{"formula": "α-quartz SiO2", "sg": "#152", "case": "-1% (0001) biaxial strain", "xc": "PBEsol", "perpendicular strain ε⊥ along the (0001) normal [%]": 0.203}